Calculated properties

At the DFT-PBEsol level, Sn at the coincidence interface of Cu(111) with bcc Ta(110) (one solute atom per 0.78 nm², matched at 14:10 surface cells, rotated by 10.2°, Ta strained by 3.1% and -2.7%) (remark: not checked against measurements; an idealized interface, with no sites tried inside the Ta) shows a segregation energy at the most stable site, relative to a substitutional site in bulk Cu (negative = favorable segregation) of -0.43 eV. At the DFT (r2SCAN) level, titanium at a Σ = 19 (331)[1-10] symmetrical tilt boundary in an fcc copper bicrystal (substitutional at a Cu site 2.3 Å from the GB plane, one solute per 1.11 nm²) (remark: this method missed its lab check) shows an energy of the segregated solute minus that of the solute on a substitutional site in bulk Cu of -0.36 eV. At the DFT (r2SCAN) level, Ag segregated to the coincidence interface between Cu(001) and TiN(001) (solute substitution for Cu at a distance of 1.3 Å from the interface plane, one solute per 0.83 nm², 13:9 surface-cell coincidence, 33.7° rotation, strain on TiN 1.5% and 1.5%) (remark: not checked against measurements; an idealized interface, with no sites tried inside the TiN) shows an energy of the segregated solute minus that of the solute on a substitutional site in bulk Cu of -0.30 eV. At the DFT-PBEsol level, Ge at the Cu(111)/β-Si₃N₄(0001) coincidence interface (solute coverage 1 atom per 0.50 nm², 9:1 coincidence cell, 0° rotation, Si₃N₄ strained -0.3% and -0.3%) (remark: not checked against measurements; an idealized interface, with no sites tried inside the Si3N4) shows a segregation energy at the most stable site, relative to a substitutional site in bulk Cu (negative = favorable segregation) of -0.28 eV. At the RPBE level, Sn at the coincidence interface of Cu(111) with Ta-terminated WC-type TaN(0001) (one solute atom per 0.66 nm², matched at 4:3 surface cells, rotated by 30°, TaN strained by -0.6% and -0.6%) (remark: not checked against measurements; an idealized interface, with no sites tried inside the TaN) shows a segregation energy at the most stable site, relative to a substitutional site in bulk Cu (negative = favorable segregation) of -0.17 eV. At the DFT-PBEsol level, zirconium at the coincidence interface of copper (111) with silicon-terminated 3C-SiC(111) (solute coverage 1 atom per 0.72 nm², 13:9 coincidence cell, 13.9° rotation, SiC strained -1.4% and -1.4%) (remark: not checked against measurements; an idealized interface, with no sites tried inside the SiC) shows a segregation energy at the most stable site, relative to a substitutional site in bulk Cu (negative = favorable segregation) of -1.01 eV. At the DFT (r2SCAN) level, Cl at the coincidence interface of Cu(111) with Al-terminated α-Al2O3(0001) (substituting on the most compressed Cu site, one solute atom per 0.72 nm², matched at 13:4 surface cells, rotated by 13.9°, Al2O3 strained by -4.2% and -4.2%) (remark: not checked against measurements; an idealized interface, with no sites tried inside the Al2O3; the cell's two interfaces act on each other across the thin layer; the solute relaxes over 1 Å off that site) shows an energy of the segregated solute minus that of the solute on a substitutional site in bulk Cu of -1.25 eV. According to DFT (r2SCAN), Zn at the Cu(111)/α-quartz SiO₂(0001) coincidence interface with O-terminated SiO₂ (on the most strongly compressed Cu site, 0.66 nm²/solute, 4:1 matched surface cells, rotated 0°, SiO₂ strained by 2.8%/2.8%) (remark: not checked against measurements; an idealized interface, with no sites tried inside the SiO2) has an energy of the segregated solute minus that of the solute on a substitutional site in bulk Cu of 0.03 eV.